Computed values

NaCl-type SrS (-0.8% uniaxial strain along [111]) was studied in r²SCAN, where its strain-induced change in total energy equals 0.431 meV per atom and its σ (uniaxial, tension positive) equals -0.556 GPa.
BaAl$_{2}$O$_{4}$ (P6$_{3}$22) (+5.4% shear strain between [1-100] and [0001]) was studied in rigid-ion Morse (force field), where its strain-induced change in total energy equals 1.339 meV per atom and its shear stress σ$_{s}$ equals 0.969 GPa.
Within r²SCAN, K3In2Br5 (I4/mmm) (+1.12% shear strain between [110] and [001]) is found to have a strain-induced change in total energy of 0.050 meV per atom and a shear stress σ$_{s}$ of 0.040 GPa.
AlBN2 (R3m) (-0.8% uniaxial strain along [0001]) was studied in CHGNet 0.3.0 (machine-learned potential), where its strain-induced change in total energy equals 0.597 meV per atom and its σ (uniaxial, tension positive) equals -3.056 GPa.
Within r²SCAN, In3AlNP3 (Cm) (+3.6% shear strain between [001] and [010]) is found to have a strain-induced change in total energy of 3.514 meV per atom and a shear stress σ$_{s}$ of 1.473 GPa.
Within r²SCAN, CuAgIn$_{2}$Se$_{2}$Te$_{2}$ (P1) (+2.25% shear strain between [010] and [100]) is found to have a strain-induced change in total energy of 1.141 meV per atom and a shear stress σ$_{s}$ of 0.564 GPa.
SrPb3S4 (R-3m) (-1% uniaxial strain along [1-100]) was studied in r²SCAN, where its strain-induced change in total energy equals 0.553 meV per atom and its σ (uniaxial, tension positive) equals -0.651 GPa.
Within r²SCAN, Ga$_{3}$AlPAs$_{3}$ (Pmm2) (-1.5% biaxial strain in the (001) plane) is found to have a strain-induced change in total energy of 4.158 meV per atom and a half-trace of the in-plane stress tensor (compression negative) of -2.043 GPa.
Al$_{2}$SSe$_{2}$ (Cc) (+1% biaxial strain in the (010) plane) was studied in r²SCAN, where its strain-induced change in total energy equals 1.123 meV per atom and its half-trace of the in-plane stress tensor (compression negative) equals 0.733 GPa.
Within optB88-vdW, 1T-PtS$_{2}$ (-3% biaxial strain in the (10-10) plane) is found to have a strain-induced change in total energy of 12.62 meV per atom and a half-trace of the in-plane stress tensor (compression negative) of -3.667 GPa.
InAlPAs (Pmm2) (-1.2% biaxial strain in the (010) plane) was studied in BEEF-vdW, where its strain-induced change in total energy equals 2.938 meV per atom and its half-trace of the in-plane stress tensor (compression negative) equals -1.576 GPa.
Within HSE, In$_{5}$NP$_{2}$As$_{2}$ (R3m) (-2.4% biaxial strain in the (0001) plane, other dimensions held) is found to have a strain-induced change in total energy of 15.17 meV per atom and a half-trace of the in-plane stress tensor (compression negative) of -4.310 GPa.